Calculated properties

Q: What does HSE06 on r2SCAN geometries give for an O atom (bonded to 2 In and 1 Ga at 1.80 to 2.27 Å) in amorphous InGaZnO₄ with a low mass density of 5.53 g cm⁻³ (non-defective cell, melt-quench realization 4) (remark: such values missed their lab check; a learned potential made the glass)?
A: The electric quadrupole coupling constant C_Q of the O-17 nucleus is 5.34 MHz.